Simulation summary

2H-LiNbS2 (P63/mmc)
functional: DFT-r2SCAN
ΔE(VB1–VB2): 0.64 eV